Simulation summary

LDA run on bilayer of H-MoSTe (Te-Mo-S from the bottom) on WSe2 midway between AbA BaB and AbA CbC stacking, bottom-up stacking notation, uppercase anions, strained into a commensurate 1×1 cell (remark: not checked against measurements) finished: energy relative to AbA BaB stacking = 41.82 meV per unit cell, interlayer spacing d (between the facing atomic planes) = 3.463 Å, electrostatic potential of the top vacuum region relative to the bottom one = -1319.7 mV
r²SCAN run on amorphous mixed oxide of indium, gallium and zinc in the atomic proportions 1:1:4, O atom (bonded to 1 In and 3 Zn; 3.37 Å from the defect) at an O vacancy (charge +2; the missing O was bonded to 1 In and 3 Zn; nearest metals In at 1.6 Å, Zn at 2.5 Å, Zn at 2.5 Å, Zn at 2.7 Å and Ga at 3.0 Å) (remark: not checked against measurements; a learned potential made the glass; without the cell's charged background, about 0.2 eV higher per unit of positive charge; with the core hole its sign may differ) finished: O 1s binding energy shift without final-state effects, relative to the O average in the defect-free film = 0.15 eV, O 1s binding energy shift without final-state effects, relative to the same atom in the absence of the defect = -0.18 eV
RPBE on r2SCAN+rVV10 geometries run on single Mn atom on freestanding 1H-MoSe₂ monolayer with one Se vacancy in the top Se layer (remark: the same calculation in r2SCAN+rVV10 missed its lab check) finished: −ΔE_ads at the most stable site, relative to the free atom = 2.83 eV, saddle-point energy for passing through, measured from the free-atom limit = 0.01 eV, relative energy of the deepest site (zero: adatom on pristine sheet) = -2.66 eV, energy difference between the penetration transition state and an adatom on the pristine sheet, positive if the transition state is higher = 0.18 eV
PBEsol on rescaled r2SCAN geometries run on MoP (molybdenum phosphide) (P6̄m2, #187), freestanding (0001) thin film (t = 1.11 nm), 7-atomic-layer slab, P termination on both surfaces, 300 K, current ∥ [112̄0] (remark: not checked against measurements) finished: ballistic conductance divided by width (G_b/W) = 4.28 G₀/nm, conductance per unit cross-section in the ballistic limit = 0.300 ×10¹⁵ S/m², ballistic conductance per unit area relative to bulk = 0.478, conductivity relative to bulk at the same constant relaxation time = 0.269
B2GP-PLYP-D3(BJ)//ωB97X-D3(BJ) run on Br⁻ production by DEA to gas-phase FeBr(CO)₄ with Fe(CO)₄ as the neutral fragment (remark: not checked against measurements; a ground state's spin is unsure; spin-contaminated) finished: thermochemical onset at 0 K = -0.49 eV
r2SCAN + Landauer transport run on fcc Ir(111) / Mo-terminated A15 Mo3Al(001) junction, sequence from the lowest layer up, 15:4 near-coincidence of surface cells, strains within 1.5%, 14° rotation between one crystal's close-packed rows and the next's (remark: this method missed its lab check on sharp joins of pure metals; an idealized interface) finished: RA = 1.89 fΩ m², 1 − T̄ for electrons incident from the lower Ir (T̄ = mean transmission probability) = 82.6 %, average electron reflection probability on incidence from the upper Mo₃Al = 40.8 %, Landauer G/A = 0.3269 ×10¹⁵ S/m²
r2SCAN+rVV10 run on MoCl₅/C54-TiSi₂(001) adsorption system with a bare substrate, 0.64 intact molecules per nm² (remark: the thin slab distorts; the surface is metastable, as it has a lower form; at best metastable, as a reacted form is lower in r2SCAN+rVV10) finished: adsorbate charge state from Bader charge analysis (net charge, electron gain negative) = -1.87 e, ΔΦ_ads = 1.34 eV, adsorbate spin magnetic moment from Hirshfeld partitioning (absolute value) = 1.04 Bohr magnetons
r²SCAN run on Cu (copper) (Fm3̄m, #225), (111) cleavage through a layer of substitutional Ti on Cu sites, 1 Ti per 4 primitive in-plane unit cells (planar density 4.52 × 10¹⁴ cm⁻²), electrically neutral cell, fracture plane between layers initially 2.06 Å apart finished: decohesion energy without relaxation at a separation of 2.2 Å beyond the equilibrium interplanar spacing = 2.854 J m-2, unrelaxed cleavage energy at full separation = 3.116 J m-2
r2SCAN on r2SCAN+rVV10 geometries run on TaN(100) (cubic, clean, distorted), surface N atom (bonded to 4 Ta, and to Si of the adsorbate; 0.4 Å above the adsorbate-free surface's top heavy atom) beside reacted SiMe3(NMe2) (split into C3H9Si (on N) and C2H6N (on Ta)), coverage = 0.65/nm2 (remark: the thin slab distorts; the surface is metastable, as it has a lower form; other products may be lower) finished: Bader charge on N in the ground state = -1.88 e, atoms-in-molecules (AIM) charge on N with the core vacancy present and its charge counted = -1.55 e
optB88-vdW//rev-vdW-DF2 run on reaction Ti(N(CH3)2)Cl* → Ti(N(CH3)2)* + Cl* on Al-terminated γ-TiAl(110) (remark: this method puts whole depositions too far uphill) finished: reaction energy with each species adsorbed separately = 0.99 eV
r²SCAN run on SiGe (F-43m) with Sb on 1.56% of the Si sites (3.7×10²⁰ cm⁻³), ordered alloy, periodic array of neutral dopants, at the undoped r2SCAN lattice, site symmetry -43m (remark: not checked against measurements) finished: mean radius R_1 of the first coordination shell of Sb = 2.612 Å, Sb displacement from the substitutional site = 0.00 Å, ⟨d_NN⟩ of the replaced atom in the pure host = 2.402 Å
r2SCAN+rVV10 run on isolated Na atom on defective free-standing ML 1T-HfS₂ (one V_S, upper S sublayer), at the highest point of the minimum-energy path through the sheet (remark: the spin state depends on the k-mesh) finished: Hirshfeld spin population of Na, N↑ − N↓ = 0.01 Bohr magnetons, total spin magnetic moment = 1 Bohr magnetons
r2SCAN+rVV10 run on Si (001) (2×1 phase, H-capped elsewhere), band of the antisymmetric Ge-H stretch of GeH3 bonded to Si (mixed with the antisymmetric Ge-H stretch of GeH3 bonded to Ge; 2 modes per cell) at the reacting site after the step Ge2H6(g) → GeH3* + GeH3* (at neighbouring atoms of two dimers in one row (bare Si and bare Ge)), computational cell 2.4 nm² in area (remark: the product may have lower forms) finished: d_avg of the bonds involved in the stretching mode = 1.529 Å, axial component of the bond's Cartesian interatomic force constant = 15.7 eV/Å², share of the assigned vibration in the band = 71 %
LAK on r2SCAN geometries run on amorphous gallium zinc oxide with an atomic Ga:Zn ratio of 1:1, O atom (bonded to 1 Ga and 3 Zn; to 1 Ga and 2 Zn without the defect; 3.38 Å from the defect) at an O vacancy (charge 0; the missing O was bonded to 1 Ga and 3 Zn; nearest metals Ga at 1.6 Å, Zn at 1.8 Å, Zn at 2.5 Å, Zn at 2.7 Å and Ga at 3.6 Å) (remark: such values missed their lab check; a learned potential made the glass) finished: nuclear quadrupole coupling constant C_Q of ¹⁷O = 2.52 MHz
LAK + Landauer transport run on Ru at the Σ5 (210)[001] symmetric tilt grain boundary in fcc Ir, substituting for Ir, 1.21 solute atoms per nm² (remark: the same calculation in r2SCAN missed its lab check on pure metals' clean boundaries; the solute hardly binds there; the solute's site lies off the boundary plane; may not be converged) finished: excess specific resistance relative to the clean boundary = 0.028 fΩ m², RA = 0.512 fΩ m², mean electron reflectance = 50.9 %, Landauer G/A = 0.9934 ×10¹⁵ S/m²
RPBE//rev-vdW-DF2 run on SiBr₃CH₃* → SiBr₂CH₃* + Br* on Si-terminated TiSi(210) (b < c < a) (remark: the reactant is unbound in this method, so this means little) finished: barrier height from the adsorbed reactant to the transition state = 0.23 eV
LAK ΔSCF on r2SCAN geometries run on (010)-oriented monoclinic HfO₂ between two (001)-oriented TiN electrodes, O atom (bonded to 1 Ti at 2.02 Å and 2 Hf at 2.02 to 2.09 Å; 2.7 Å from the defect's centre; 2.0 Å into the monoclinic HfO2(010) from the electrode's outer plane) at C on O's site (2.2 Å into the monoclinic HfO2(010) from the electrode's outer plane) in a stack (remark: atoms' shifts narrowly missed their lab check; one small model of the interface; the stack has a lower, rebuilt form; includes a wider rearrangement of the stack; the oxide's binding energies are probably too high) finished: O 1s core-electron binding energy (CEBE) from the Fermi level, with one-line calibration to experiment = 530.39 eV
r²SCAN run on HfZrO₄ (HZO) (Pc, #7), nearest-neighbor Sr_Hf–Hᵢ pair, polar orthorhombic phase, Hf and Zr in alternate (001) planes, charge -1, C1 symmetry, local vibrational mode: the 2nd highest of 2, a bend or wag of H across its bond to O finished: harmonic isotopic shift on replacing ¹⁶O with ¹⁸O at a site 0.97 Å from the defect's H = -2.0 cm-1
PBEsol on HSE06 geometries run on 4H-silicon carbide, F_C defect, 4H polytype, charge 0, spin 1/2, on the quasi-cubic site of C, about Cs symmetry, nucleus: F with 1 Si at 1.65 Å, part of the defect, 2.27 Å from the atom with the most spin (remark: in a test radical the isotropic part was over 25% off the all-electron value) finished: Fermi contact hyperfine constant for ¹⁹F = 133 MHz, anisotropic hf coupling A_aniso of ¹⁹F (A∥ = A_iso + 2A_aniso) = 15.2 MHz
ωB97X-D3(BJ) run on gaseous CoMe(CO)3, name: tricarbonyl(methyl)cobalt (remark: a ground state's spin is unsure) finished: energy of zero-point vibrations = 1.673 eV
r2SCAN+rVV10 run on N-substituted o-Hf₀.₅Zr₀.₅O₂ (Pca2₁, polar) with N on 3.12% of anion sites and compensating vacancies on 1.56% of O sites, (001) thin film under +2% biaxial strain, one quasirandom Hf₁₆Zr₁₆O₆₁N₂ supercell finished: Q_Bader(Hf), mean = 2.72 e, Q_Bader(Zr), mean = 2.67 e, Q_Bader(O), mean = -1.36 e, Q_Bader(N), mean = -1.70 e
ωB97M-V//r2SCAN+rVV10 run on amorphous HfO2 with 6.7 OH per nm², reaction C6H5S* + H* → PhSH at a full inhibitor layer of benzenethiol (bound by PhSH + OH* → C6H5S* + H2O; 4.2 per nm²), 1.19 nm² cell (remark: r2SCAN+rVV10 missed its lab check on layers' densities and losses; one patch of a glass that a learned potential made) finished: ΔE‡ = 0.77 eV, reaction energy excluding product desorption = 0.29 eV, E_rxn, separated final state = 1.69 eV, product desorption energy = 1.40 eV
r²SCAN run on a-InGaZnO₄ (cooling rate 270 K/ps), O atom (bonded to 1 In, 2 Ga and 1 Zn; 3.65 Å from the defect) at interstitial H (charge +1; as a hydroxyl; nearest metals Ga at 2.3 Å, Ga at 2.7 Å, Zn at 2.7 Å, In at 2.8 Å and Zn at 3.0 Å) (remark: not checked against measurements; a learned potential made the glass; without the cell's charged background, about 0.2 eV higher per unit of positive charge; with the core hole its sign may differ) finished: O 1s binding energy shift without final-state effects, relative to the O average in the defect-free film = -0.28 eV, O 1s binding energy shift without final-state effects, relative to the same atom in the absence of the defect = 0.06 eV
PBE0-D3(BJ)//ωB97X-D3(BJ) run on electron-attachment-induced dissociation of gaseous GaF₃(thf) into F and a loose complex of fragments with overall formula GaF₂(thf)⁻, thf: tetrahydrofuran (remark: not checked against measurements) finished: thermochemical onset at 0 K = 3.13 eV
GGA-PBEsol run on interstitial F in a stack with an a-HfO₂ dielectric and Ru(0001) top and bottom electrodes, N = 10.5×10¹³ cm⁻², inside the electrode at 2.7 Å from interface 1 (remark: one site in one model; only its sign was checked against measurements) finished: change in n-type Schottky barrier height, ΔSBH_n (positive with rising EWF) = 0.03 eV
transition-state theory on rev-vdW-DF2//r2SCAN+rVV10 run on dried non-crystalline SiO₂ featuring exposed, strained Si sites and free OH groups at an areal density of 1.4 nm⁻², reaction [C6H5N]H* + HfCl4 → [C6H5N]HfCl3* + HCl at a full inhibitor layer of aniline (bound by aniline → C6H6N* + H*; 1.4 per nm²), less one molecule per cell,, 1.45 nm² slab cell, gas phase at 10 Pa (remark: not checked against measurements; an unconfirmed saddle; one patch of a glass that a learned potential made; the slab has a lower form; with estimated vibrations) finished: lg(k/s⁻¹) for the reaction starting from the adsorbed state, 250 °C = -3.9
r²SCAN run on amorphous mixed oxide of indium, gallium and zinc in the atomic proportions 2:1:2, In atom (bonded to 6 O; 3.83 Å from the defect) at interstitial H (charge -1; as H on metal; nearest metals In at 1.9 Å, In at 2.0 Å, Zn at 3.1 Å, Zn at 3.3 Å and Zn at 3.5 Å) (remark: not checked against measurements; a learned potential made the glass; usually not the lowest form at this charge; includes a lasting rearrangement of the glass; without the cell's charged background, about 0.2 eV higher per unit of positive charge; with the core hole its sign may differ) finished: In 1s binding energy shift without final-state effects, relative to the In average in the defect-free film = 0.05 eV, In 1s binding energy shift without final-state effects, relative to the same atom in the absence of the defect = 0.05 eV
RPBE on rescaled rev-vdW-DF2 geometries run on outward diffusion of H at the Si-terminated MnP-type RhSi(011) surface, axes b < a < c, 1.3 H atoms/nm², from its most stable site up to 2.15 Å deep to that on the surface (remark: not checked against measurements) finished: overall activation energy (no ZPE) = 0.25 eV
r2SCAN+rVV10 run on wurtzite-structure ZnO containing 16.7 at.% lithium and 16.7 at.% scandium relative to total cations, 0 GPa, Zn₃₂Li₈Sc₈O₄₈ quasirandom supercell, single configuration finished: average volume per cation = 23.33 Å^3, ratio of lattice constants c/a = 1.499, u_avg (wurtzite internal parameter) = 0.4047
rev-vdW-DF2 run on Al-terminated Al₃Ti(110) with one Ti atom 1.3 Å below the surface replaced by Ge, Ge moves off-site on relaxation finished: height of the germanium atom over the uppermost atoms of the pristine surface = 0.19 Å, off-centre displacement of the germanium atom = 1.44 Å, shortest d(Ge–Al) = 2.71 Å, Ge Bader charge = -1.07 e, Δr_max (host atoms) = 0.23 Å
r2SCAN + T-matrix and Boltzmann transport run on w-aluminum nitride, In_Al defect, uncharged defects at 1E20/cm3, mean over crystal directions (remark: this method missed its lab check) finished: κ_L (300 K, defect mass perturbation only) = 144 W/(m K), κ_L (300 K, defect IFC perturbation only) = 254 W/(m K)
rev-vdW-DF2 run on CH₂OH_ads → HCHO_ads + H_ads on silicon-terminated tetragonal WSi₂(112) (remark: this method missed its lab check) finished: barrier height from the adsorbed reactant to the transition state = 0.77 eV